{"compound": "CuHg2InSe4", "space_group": "Cm", "method": "hybrid DFT (HSE06)", "free path beyond which half of the heat is carried at 300 K by the Boltzmann equation in HSE06 [nm]": 19.2, "share of the heat-carrying phonons' scattering that is by four-phonon collisions at 300 K by the Boltzmann equation in HSE06 [%]": 33.7}
{"compound": "La2NiP2", "space_group": "P63/mmc, hexagonal", "system": "wavelength: 633, thickness: 10", "method": "PBEsol, for the best-conducting or the mean polarisation", "remark": "above a zero of ε1 at 0.51 eV that is too damped to count", "energy of the lowest plasmon for the best-conducting or the mean polarisation [eV]": 14.42}